Computed values

At the r²SCAN level, the (100) surface of MnRuSn (Pnma) shows a surface energy γ of 1.23 J/m^2.
At the r²SCAN level, the Li2CuSn(110) surface (F-43m, no. 216) shows a surface energy γ of 0.85 J/m^2.